Calculated properties

r²SCAN+U and HSE06 gives LiYMo3O8 [P3m1] a k²_max (thickness-shear mode) of 0.8 %, a largest effective transverse piezoelectric coefficient of a clamped film of 0.41 C m⁻² and a highest piezoelectric harvester figure of merit of 1.0 GPa.
r²SCAN+U and HSE06 gives Ba1 F8 Fe2 [C2] a k²_max (thickness-shear mode) of 8.1 %, a largest effective transverse piezoelectric coefficient of a clamped film of 0.54 C m⁻² and a highest piezoelectric harvester figure of merit of 3.9 GPa.